First-principles data

| Compound | Space group | System | Method | Calculated bandgap energy [eV] |
|---|---|---|---|---|
| Na2Li2CaBi2 | R-3m | (11-20) surface, 12.3 Å film | HSE12 | 1.13 |
| (110)-oriented tetragonal Fe5Co3PtNi surface | P4mm, tetragonal | 3.8 Å slab | hybrid DFT (HSE06) | 0.00 |
| monoclinic V9Ir | C2/m, monoclinic | - | hybrid DFT (HSE06) | 0.00 |
| (110)-oriented monoclinic ZrTi4Mn surface | C2/m, monoclinic | 7.8 Å slab | hybrid DFT (HSE06) | 0.00 |